First-principles data

AgP2VSe6 [C2], 2D sheet, 1L / DFT (PBE) / EA: 4.93 eV